Simulation summary

When a C atom (bonded to 3 H and N; one of 4 alike) of intact adsorbed SiMe2(NMe2)2 on bare (010)-oriented β-Ga<sub>2</sub>O<sub>3</sub> surface (θ = 0.73 nm⁻²) is calculated with r2SCAN ΔSCF on r2SCAN+rVV10 geometries (remark: its lab check passed, but had no case like this; the surface is metastable, as it has a lower form; at best metastable, as a reacted form is lower), the C 1s core ionization energy (relative to the vacuum level of the surface with no adsorbate, calibrated using one experimental peak) is 292.04 eV.